Calculated properties

Task: estimate the PET-OMat-S (machine-learned potential) result for orthorhombic Ga2Ca5N4 in #64.
Answer: formation enthalpy -0.81 eV/atom

Q: What does DFT (PBEsol) give for PtNi2In4 in R-3m (-1.5% uniaxial strain along [0001])?
A: The volume is 18.9 Å^3/atom.

Task: estimate the DFT (PBEsol) result for SrCaAu2Pb2 in P-3m1.
Answer: density of states within about 0.2 eV of the Fermi energy 0.295 states/eV per atom

Q: What does HSE06 hybrid DFT give for Ga4In3P5As2 in R3m?
A: The calculated minimum direct energy gap is 1.010 eV.

Q: What does r2SCAN meta-GGA give for monoclinic CoMnC2 in #6?
A: The formation enthalpy is 0.49 eV/atom.

Q: What does WC give for trigonal AgNa2F3 in #164?
A: The formation enthalpy is -2.22 eV/atom.

Q: What does DFT (PBEsol) give for monoclinic ordered In0.4Ga0.6N in #8?
A: The volume is 12.9 Å^3/atom.

Q: What does DFT (PBEsol) give for rhombohedral GeSi3C3 in #160 (at 2.5 gigapascals)?
A: The volume is 11.8 Å^3/atom.

Task: estimate the rVV10 result for tetragonal O in #136.
Answer: hole effective mass (harmonic mean over directions) 6.490 m_0 and highest spin moment of any atom 0.644 μB

Q: What does r2SCAN meta-GGA give for tetragonal Li8Pd in #139 (remark: doubtful)?
A: The volume is 17.3 Å^3/atom.

Q: What does r2SCAN meta-GGA give for Hf6InGaN in F-43m?
A: The formation enthalpy is -0.58 eV/atom.

Task: estimate the DFT (PBEsol) result for cubic La2SbSe in #227.
Answer: density of states within about 0.4 eV of the Fermi energy 0.448 states/eV per atom and energy relative to the ordered R-3m structure -0.813 meV atom⁻¹

Task: estimate the HSE06 hybrid DFT result for monoclinic Ti2P2O9 in #14 (uniaxial [010] strain of +1.6%, laterally clamped) (remark: doubtful).
Answer: electron effective mass 5.85 m_0

Task: estimate the optB88-vdW result for tetragonal SnMn8 in #139 (remark: doubtful: it includes the strain energy of another functional's geometry).
Answer: formation enthalpy 0.08 eV/atom

Q: What does DFT (PBEsol) give for trigonal ordered Mg0.25Zn0.75Se0.75Te0.25 in #156?
A: The hole effective mass (harmonic mean over directions) is 0.266 m_0, the isotropic shear modulus μ (Hill approximation) is 21.92 GPa, the VRH Young's modulus is 58.11 GPa, the elastic modulus C11 is 86.63 GPa and the elastic modulus C12 is 42.45 GPa.

Q: What does HSE06+D3 give for hexagonal ordered GaTe0.5Se0.5 in #187 (ordered P-6m2 structure with 0% unlike-atom pairs)?
A: The relative energy vs. the P-6m2 ordering with 33% heteroatomic pairs is 0.402 meV atom⁻¹.

Task: estimate the HSE06 hybrid DFT result for tetragonal Cd5Ag in #140.
Answer: formation enthalpy -0.01 eV/atom

Task: estimate the HSE06 hybrid DFT result for trigonal SnCaTeO6 in #149 (uniaxial [1-100] strain of +3%, laterally clamped).
Answer: calculated band gap 4.33 eV

Q: What does N12 give for tetragonal SnPb4S3Se2 in #139 (under uniaxial strain of +2% in the [110] direction)?
A: The strain energy per atom is 3.574 meV atom⁻¹ and the applied uniaxial stress (σ > 0 for tension) is 2.179 GPa.

Task: estimate the PET-OMAD-S (machine-learned potential) result for monoclinic AlAsS2 in #13.
Answer: volume 19.1 Å^3/atom

Task: estimate the v2-sregTM result for Cu3Au-type Pt3V (at 1.5 gigapascals).
Answer: calculated band gap 0.00 eV

Q: What does HSE06 hybrid DFT give for orthorhombic InMnSi in #62?
A: The formation enthalpy is 0.83 eV/atom.

Q: What does DFT (PBEsol) give for tetragonal AuRuMn2Sb2 in #115?
A: The volume is 19.3 Å^3/atom.

Q: What does DFT (PBEsol) give for orthorhombic Ru2ReY2 in #71?
A: The formation enthalpy is -0.18 eV/atom.